Simulation summary

A substitutional vanadium impurity at the Sn site in rutile tin(IV) oxide (P42/mnm, No. 136) (most stable geometry for each charge state) was studied in HSE06 (remark: the supercell may bias an open shell's anisotropy; not checked against measurements), where its minimum principal component of the elastic dipole tensor for q = 0 (positive = expansive) equals -10.9 eV, its intermediate eigenvalue of the elastic dipole tensor in charge state 0 (positive for lattice expansion) equals -9.6 eV and its elastic dipole tensor, max. principal value (q = 0, > 0 for expansion) equals -8.6 eV.
the F_O defect in a-In-Ga-Zn-O with a cation ratio of In:Ga:Zn = 1:1:4 (at the oxygen position bound to zinc at 1.87, 1.92 and 1.93 Å and to indium at 2.24 Å before defect formation) was studied in r2SCAN (remark: a learned potential made the glass; not checked against measurements; one site in one model), where its Fermi level, counted upwards from the conduction band minimum, at which the ion takes two electrons and parts into a neutral O vacancy and a distant ion (charge +1) equals 0.34 eV.
A Zn atom (bonded to 4 O; 3.47 Å from the defect) (the lower in coupling of 2 such) at an O vacancy holding one H (charge -1; as H on metal; the missing O was bonded to 1 Ga and 3 Zn; nearest metals Zn at 1.5 Å, Ga at 1.7 Å, Zn at 2.0 Å, Zn at 2.3 Å and Ga at 3.5 Å) in amorphous InGaZnO_x (In/Ga/Zn molar ratio 1/3/6) was studied in LAK on r2SCAN geometries (remark: such values missed their lab check; a learned potential made the glass; metals trap two of the electrons, and in HSE06 such forms are almost never as stable as charge +1), where its ⁶⁷Zn quadrupole coupling C_Q (eQV_zz/h) equals 16.3 MHz.
The reaction Ge-O-H* + ZrCl4 → Ge-O-ZrCl3* + HCl (next cycle's ligand exchange; following O-H* + GeCl4 → O-GeCl3* + HCl and then O-GeCl3* + H2O → O-GeCl2(OH)* + HCl and then O-GeCl2(OH)* + H2O → O-GeCl(OH)2* + HCl and then O-GeCl(OH)2* + H2O → O-Ge(OH)3* + HCl; the grafted Ge is bonded to one O of the surface) on α-cristobalite SiO2(101) with 4.9 single silanols per nm² (1.63 nm² cell) was studied in r2SCAN+rVV10 (remark: this method missed its lab check on barriers; a lower path may exist), where its intrinsic activation energy (adsorbed state to transition state) equals 1.01 eV, its transition state energy ETS referenced to the non-interacting reactants equals -0.56 eV, its reverse barrier from the adsorbed products equals 0.23 eV and its overall activation energy (maximum energy increase from any state to any later state, including desorption) equals 1.32 eV.
Zn on Y's site in cubic Y2O3 (Ia-3) (charge +1, spin 1, on the Y site with 6 O at a mean 2.28 Å, about C2 symmetry, nucleus: Y with 6 O at 2.21 to 2.34 Å, 2.34 Å from the atom with the most spin, mean of 2 alike) was studied in r2SCAN on HSE06 geometries (remark: a lower, rearranged state exists; the isotropic part lacks core polarization), where its ⁸⁹Y Fermi contact coupling a_iso equals 3.00 MHz and its Y-89 axial HFCC b (A∥ = a_iso + 2b) equals -0.07 MHz.
Within r2SCAN, interstitial H paired with F sitting off-centre in the Ru vacancy in elemental ruthenium (Ru) (P63/mmc, No. 194) (96-site supercell, pair separation 3.98 Å, 1 common host neighbor, F coordinated by 3 Ru and H by 6 Ru) (remark: not checked against measurements; may include binding to the vacancy beside F; the interaction reaches far, so further shells and periodic images may matter) is found to have a binding energy of the complex (positive if association is favoured) of -0.083 eV.
A substitutional C impurity at the O site paired with a substitutional Lu impurity at the Hf site in monoclinic hafnium(IV) oxide (charge +2, spin 1/2, on the O site with 3 Hf at a mean 2.08 Å, about C1 symmetry, nucleus: O with 1 C at 1.41 Å and 3 Hf at 2.22 to 2.53 Å, 1.41 Å from the atom with the most spin) was studied in PBEsol on HSE06 geometries, where its isotropic hyperfine parameter a for ¹⁷O equals -3.47 MHz, its anisotropic part b of the ¹⁷O hyperfine interaction (A∥ = a_iso + 2b) equals -14.0 MHz, its e²qQ/h for ¹⁷O equals -7.14 MHz and its Voronoi spin population of the atom equals 0.092 electrons.
Within optB88-vdW//rev-vdW-DF2, the reaction SiH2Cl2* → SiH2Cl* + Cl* on Si-terminated C54-TiSi2(111) precovered with 10.3 CH3 per nm² (1.36 nm² cell) (remark: the same calculation in rev-vdW-DF2 missed its lab check on clean surfaces' barriers; the layer has a lower arrangement that the search missed; the surface itself rearranges; the layer rearranges into a lower form than its reference; may include a further rebuilding of the surface; the barrier may be too low, as DFT didn't follow the whole path) is found to have an ETS relative to the gas-phase reactant of 1.84 eV.